Simulation summary

| Formula | Functional | Remark | Static relative permittivity |
|---|---|---|---|
| amorphous Hf62Al32Nb6 oxide | r²SCAN | a learned potential made the glass | 16.1 |
| amorphous TaAlOx (Ta:Al = 73:27) | r²SCAN | a learned potential made the glass | 14.0 |
| amorphous silicon titanium tellurium oxide (Si0.31Ti0.11Te0.58O2) | r²SCAN | a learned potential made the glass | 14.0 |
| amorphous Zr-Si-Al-O-N (cation ratio Zr:Si:Al = 70:20:10, N/(N+O) = 0.1) | r²SCAN | a learned potential made the glass | 18.7 |
| amorphous HfSrTiAlOx (Hf:Sr:Ti:Al = 72:13:8:7) | r²SCAN | a learned potential made the glass | 18.0 |
| amorphous silicon sodium oxide (Na/(Si+Na) = 0.2) | r²SCAN | a learned potential made the glass | 5.05 |
| amorphous titanium niobium oxide (Nb/(Ti+Nb) = 0.1) | r²SCAN | a learned potential made the glass | 32.8 |
| amorphous Si-Ca-O-N (cation ratio Si:Ca = 75:25, N/(N+O) = 0.18) | r²SCAN | a learned potential made the glass | 7.44 |
| amorphous TaHfLaOx (Ta:Hf:La = 66:28:6) | r²SCAN | a learned potential made the glass | 19.6 |
| amorphous Si-Al-O-N (cation ratio Si:Al = 84:16, N/(N+O) = 0.48) | r²SCAN | a learned potential made the glass | 6.68 |
| amorphous InMgGaOx (In:Mg:Ga = 62:29:9) | r²SCAN | a learned potential made the glass | 13.3 |
| amorphous In-Zn-Sn-O (cation ratio In:Zn:Sn = 64:22:14) | r²SCAN | a learned potential made the glass | 15.2 |
| amorphous Ge–Te–S (19 at.% Ge, 10 at.% Te and 71 at.% S) | r²SCAN | a learned potential made the glass | 7.71 |
| amorphous Si0.286B0.414N0.3:H (30 at.% H, ρ = 1.978 g/cm³) | r²SCAN | a learned potential made the glass | 8.28 |
| amorphous In-Sn-Zn-O (cation ratio In:Sn:Zn = 73:16:11) | r²SCAN | a learned potential made the glass | 15.9 |
| amorphous Ag–Si–Sb–Se (5 at.% Ag, 14 at.% Si, 19 at.% Sb and 62 at.% Se) | r²SCAN | a learned potential made the glass | 14.5 |
| amorphous Si-Ba-Al-O-N (cation ratio Si:Ba:Al = 86:9:5, N/(N+O) = 0.65) | r²SCAN | a learned potential made the glass | 8.27 |
| amorphous Sn-In-Ga-O (cation ratio Sn:In:Ga = 63:24:13) | r²SCAN | a learned potential made the glass | 14.3 |
| amorphous TiLaZrNbOx (Ti:La:Zr:Nb = 49:25:14:12) | r²SCAN | a learned potential made the glass | 25.3 |
| amorphous HfMgYOx (Hf:Mg:Y = 72:23:5) | r²SCAN | a learned potential made the glass | 17.1 |
| amorphous SnInHfZnOx (Sn:In:Hf:Zn = 51:23:17:9) | r²SCAN | a learned potential made the glass | 15.0 |
| amorphous hafnium lanthanum oxide (La/(Hf+La) = 0.17) | r²SCAN | a learned potential made the glass | 20.5 |
| amorphous AlSiHfOx (Al:Si:Hf = 58:37:5) | r²SCAN | a learned potential made the glass | 6.60 |
| amorphous Ga30As11Se59 | r²SCAN | a learned potential made the glass | 10.8 |